Computed values

[DD-r2SCAN] diamond cubic Si (space group Fd-3m, #227), C_Si–Cl_i center, N↑ − N↓ equivalent to 0 μB at q = +1 and 1 μB at q = 0: mass-weighted displacement ΔQ between the charge states (+1/0) = 1.61 amu^½ Å, largest displacement of an atom between the charge states (+1/0) = 0.22 Å
[DFT (r2SCAN)] antipolar orthorhombic (Pbca) Hf0.5Zr0.5O2 doped with 12.5 cat.% Ti, film constrained in plane to the (111) net of the polar phase, biaxially strained by -2%, own lowest-energy orientation, alloy modeled by one Hf14Zr14Ti4O64 SQS (remark: not checked against measurements): energy relative to the polar Pca21 film = -14.5 meV per formula unit
[HSE06 ΔSCF on r2SCAN geometries] a-In-Zn-O (cation ratio In:Zn = 1:3), O atom (neighbours Zn at 1.91 Å (which has 3 O), In at 2.11 Å (6 O), Zn at 2.13 Å (4 O), Zn at 2.18 Å (4 O); 2.73 Å from the defect) at an O vacancy (charge +2; the missing O was bonded to 4 Zn; nearest metals Zn at 1.5 Å, Zn at 1.9 Å, Zn at 2.8 Å, Zn at 2.9 Å and Zn at 3.0 Å) (remark: not checked against measurements; a learned potential made the glass; includes a lasting rearrangement of the glass; without the cell's charged background, about 0.2 eV higher per unit of positive charge): core-level O 1s binding-energy shift (relative to its element's mean in the defect-free film) = 0.52 eV
[DFT (PBEsol)] diffusion of the pair of substitutional O and a vacancy on N sites along the (0001) twin boundary in WC-type TaN (remark: not checked against measurements): migration barrier (along [11-20]) = 3.74 eV, migration barrier (along [-1100]) = 3.74 eV, migration barrier in the easiest direction minus the bulk's = 0.08 eV, migration barrier in the easiest direction minus the bulk's, plus the segregation energy = -1.81 eV
[a mean-field microkinetic model on rev-vdW-DF2 (worse than guessing on published processes)] Ru(hfac)2(CO)2/(CH3)2NNH2 thermal ALD of Ru on Ru(0001), doses: 10 Pa for 2 s then 100 Pa for 10 s, with 5 s purges, hfac: hexafluoroacetylacetonate (remark: this model missed its lab check; the model has no sink for the precursor's carbon, so any that stays limits growth; self-limited growth, with solid C favoured): net Ru growth per cycle (400 °C) = 0.54 atoms/nm²
[r2SCAN on HSE06 geometries] monoclinic ZrO2 (space group P21/c, #14), C_O–Mg_Zr center, charge 0, spin 1, on the O site with 3 Zr at a mean 2.09 Å, about C1 symmetry, nucleus: C with 1 O at 1.32 Å, 3 Zr at 2.36 to 2.71 Å and 1 Mg at 2.40 Å, part of the defect and with the most spin: net spin on the atom (in its Voronoi cell) = 1.184 electrons
[DFT (PBEsol)] a single Al adatom on Cu(111) under 3% of biaxial tension (remark: not checked against measurements): hopping diffusion barrier in the easiest direction = 0.041 eV
[ωB97X-D3(BJ)] intermediate in the gas-phase protonolysis reaction RhF6 + HCl → RhClF5 + HF, multiplicity 4, sole reacting bonds old Rh-F and new H-F: entropy at 298 K and 1 bar relative to the separated reactants = -101.5 J/(mol K), F-Cl distance (additional bond between the two reactants) = 2.41 Å, F-Cl Mayer bond order (additional bond between the two reactants) = 0.17, total Hirshfeld charge on the first reactant's atoms = -0.24 e, net spin population on the first reactant's atoms = 2.12
[r2SCAN with semicore states] a-In-Ga-O (cation ratio In:Ga = 1:2), O atom (bonded to 1 In and 2 Ga at 1.87 to 2.14 Å), no defects, quench #8 (remark: such values missed their lab check; a learned potential made the glass): quadrupole coupling C_Q of ¹⁷O = 2.86 MHz
[LAK on r2SCAN geometries] a-Ga-Zn-O (cation ratio Ga:Zn = 1:1), Ga atom (bonded to 4 O at 1.82 to 1.91 Å) (the higher in coupling of 2 such), no defects, quench #3 (remark: such values missed their lab check; a learned potential made the glass): quadrupole coupling C_Q of ⁷¹Ga = 17.4 MHz
[rev-vdW-DF2] clean TiC(100) surface, ordered monolayer of the thiol C12H26S (R-SH → RS* + ½ H2, R = dodecyl), molecules packed at 4.29 per nm², 2 to a cell (remark: this kind of calculation missed its lab check; such tilts were far too large): mean tilt of the tails from the surface normal = 46 degrees
[PBEsol on r2SCAN geometries] NiAl (space group Pm-3m), dissolved Os, rich limits set by the pure elements or spontaneous vacancies, ignoring other compounds (remark: the same calculation in r2SCAN missed its lab check; this route is in doubt): equilibrium activation energy of diffusion by Al vacancies, from its most stable site (Ni-rich) = 3.22 eV, equilibrium activation energy of diffusion by Al vacancies, from its most stable site (Al-rich) = 6.57 eV
[HSE06 on r2SCAN geometries] amorphous InGaZnO_x (In/Ga/Zn molar ratio 5/1/6), H atom (of a hydroxyl; nearest O at 0.988 and 1.74 Å; its O has In at 2.14 Å (which has 6 O), In at 2.40 Å (5 O)) at an O vacancy holding two H (charge +2; as one H on metal and a hydroxyl; the missing O was bonded to 2 In and 1 Ga; nearest metals Ga at 1.8 Å, In at 2.3 Å, In at 2.4 Å, Zn at 3.4 Å and Zn at 3.7 Å) (remark: such values missed their lab check, which had only other elements; a learned potential made the glass): quadrupole coupling C_Q of ²H = 0.222 MHz, field-gradient asymmetry η = 0.07
[DFT (PBEsol)] α-cristobalite SiO2(101) slab bearing 4.9 single silanols (≡Si-OH) per square nanometer of surface, band of the O-H stretch of weakly hydrogen-bonded OH bonded to Si (the 2nd highest in wavenumber of 3 such; one mode per cell) at the reacting site after the step O-H* + HfI4 → O-HfI3* + HI, computational cell 1.6 nm² in area (remark: not checked against measurements; the product may have lower forms): infrared intensity (per cell, field normal to the surface) = 250 km/mol
[r2SCAN+rVV10] hydroxylated HfO2 (monoclinic) (-111), 2.3 terminal + 2.3 bridging OH/nm^2, reaction O-H* + Sb(OEt)3 → O-Sb(OEt)2* + EtOH (first ligand exchange), slab model with a 1.31 nm² lateral cell (remark: other bonds change too): zero-point correction to the adsorption energy before reaction = 0.03 eV, zero-point correction to the reaction energy (from the separated reactants to the separated products) = -0.02 eV
[DFT (r2SCAN)] a-InGaZnO4 (cooling rate 3 K/ps), O atom (bonded to 4 In; 3.57 Å from the defect) at an O vacancy holding two H (charge 0; as two H on metals; the missing O was bonded to 2 In and 2 Zn; nearest metals In at 2.0 Å, Zn at 2.0 Å, Zn at 2.2 Å, In at 2.7 Å and Ga at 3.3 Å) (remark: not checked against measurements; a learned potential made the glass; with the core hole its sign may differ): initial-state O 1s binding-energy shift (relative to its element's mean in the defect-free film) = 0.18 eV, initial-state O 1s binding-energy shift (relative to the same atom without the defect) = -0.23 eV